DFT results

Al8Ga4La2PdPt [I4/mmm] | DFT (r2SCAN) | enthalpy of formation: -0.73 eV atom⁻¹
AlAsIn2Sb2 [F222], +2% [001] uniaxial strain | MACE-MPA-0 (machine-learned potential) | mean atomic volume: 25.4 Å³ per atom
Cl2CrF4La [I4/mmm], ε_biax = +1% in the (001) plane | hybrid DFT (HSE06) | magnetic moment: 0.38 Bohr magnetons per atom
A15 Nb3Si [Pm-3n], -2.4% biaxial strain in the (111) plane | DFT (r2SCAN) | near-Fermi-level density of states (DOS, window half-width ≈ 0.2 eV): 1.148 states/eV per atom | energy difference ΔE with respect to the unstrained lattice: 18.50 meV/atom | average in-plane normal stress (+ tensile, − compressive): -7.824 GPa
potassium tantalum bromide K2TaBr6 [Fm-3m], +1.2% [110] uniaxial strain | r²SCAN+SOC | near-Fermi-level density of states (DOS, window half-width ≈ 0.2 eV): 0.856 states/eV per atom
HfO8SiTi2 [Pmmn] | hybrid DFT (HSE06) | onset of the high-absorption region (α ≥ 10/μm): 4.311 eV | reflectance R at λ = 589 nm: 15.23 % | refractive index at 589 nm: 2.280 | extinction coefficient at 589 nm: 0.000 | refractive index at 193 nm: 1.984 | extinction coefficient at 193 nm: 0.860
AuCu3 [P4/nmm] | DFT (r2SCAN) | near-Fermi-level density of states (DOS, window half-width ≈ 0.2 eV): 0.295 states/eV per atom
CaAs [P63/mmc], started as wurtzite | PET-MAD-S 1.6 (machine-learned potential) | enthalpy of formation: -0.76 eV atom⁻¹
GeSeTe, ultrathin sheet, strained -0.5% along both in-plane axes | SevenNet-0 (machine-learned potential) | lowest zone-center optical phonon frequency (negative if imaginary): 61.49 cm⁻¹
Ti-Co-Ni-Cu compound TiCoNiCu [Pmmm] | DFT (PBEsol) | lowest zone-center optical phonon frequency (negative if imaginary): 190.5 cm⁻¹
AsBa4O6 [R-3c] | DFT (PBEsol) (remark: without LO-TO splitting) | ω_max(Γ): 442 cm⁻¹
Au-Pb-Bi compound AuPbBi [P3m1], using the AuSnBi cell parameters | hybrid DFT (HSE06) | calculated band-gap energy: 0.00 eV